Calculated properties

amorphous Al2O3 with 7.2 OH/nm², Mo(CO)6 adsorbed on a full inhibitor layer of trichloro(propyl)silane (bound by Si(nPr)Cl3 + H* → SiC3H7Cl2* + HCl; 2.7 per nm²), in-plane cell area 1.11 nm² by transition-state theory on HSE06-D3(BJ)//r2SCAN+rVV10 (remark: not checked against measurements; one patch of a glass that a learned potential made; the slab has a lower form; with estimated vibrations) → Arrhenius activation energy of molecular desorption at 250 °C 0.67 eV, log10 of the molecular desorption rate constant in s⁻¹ at 150 °C 8.4, log10 of the molecular desorption rate constant in s⁻¹ at 250 °C 10.0, log10 of the molecular desorption rate constant in s⁻¹ at 350 °C 11.0
amorphous indium gallium oxide with an atomic In:Ga ratio of 1:2, O atom (bonded to 1 In and 2 Ga at 1.82 to 2.12 Å), quenched structure 1, no defects by HSE06 on r2SCAN geometries (remark: such values missed their lab check; a learned potential made the glass) → NQCC C_Q for ¹⁷O 5.30 MHz
single Ge-for-Si substitution 3.8 Å under the mixed Co–Si termination of CoSi2(110) by rev-vdW-DF2 → Ge z-coordinate relative to the top atoms of the clean slab (positive towards vacuum) -3.77 Å, off-centre displacement of the germanium atom 0.03 Å, minimum Ge–Co interatomic distance 2.35 Å, minimum Ge–Si interatomic distance 2.69 Å, Ge Bader charge 0.22 e, maximum host-atom displacement 0.08 Å
gaseous MoI4 by PBE0-D3(BJ) → central-atom-to-ligand Mo-I distance 2.566 Å, IAO net atomic charge on the central molybdenum atom 0.68 e, QTAIM atomic charge q(Mo) at the central atom 1.24 e